First-principles data

Within r²SCAN+rVV10, wurtzite ZnO doped with 8.33% Ca on the cation sites ((0001) film at +2% biaxial strain, one quasi-random Zn44Ca4O48 cell, single domain) (remark: not checked against measurements) is found to have a 33 component of the piezoelectric stress tensor e of 1.84 C/m², a 31 component of the piezoelectric stress tensor e of -0.52 C/m², a 15 component of the piezoelectric stress tensor e of -0.40 C/m² and an effective piezoelectric stress coefficient e31,f of a clamped film of -1.79 C/m². Within r2SCAN, Mg/Hf co-substituted wurtzite Al0.67Sc0.33N with cation-site fractions of 4.17% Mg and 4.17% Hf (stress-free, one quasi-random Al28Sc16Hf2Mg2N48 cell, single domain) (remark: not checked against measurements) is found to have a 33 component of the piezoelectric stress tensor e of 2.58 C/m², a 31 component of the piezoelectric stress tensor e of -0.70 C/m², a 15 component of the piezoelectric stress tensor e of -0.22 C/m² and an effective piezoelectric stress coefficient e31,f of a clamped film of -2.47 C/m².